First-principles data

| Compound | Symmetry | Case | Method | Remark | Highest-frequency Γ mode without LO–TO splitting [1/cm] |
|---|---|---|---|---|---|
| SnGeSSe | Pmmn | at 0.5 GPa | GGA-PBEsol | without LO-TO splitting | 184 |
| Na2Al2OSe3 | C2 | - | HSE06 hybrid DFT | without LO-TO splitting | 793 |
| CdSbO2F | P21/m | -0.5% biaxial strain in the (100) plane | HSE06+D3(BJ) | without LO-TO splitting | 695 |
| N2O2Pt | R-3m | at 3 gigapascals | HSE06+D3 | without LO-TO splitting | 2575 |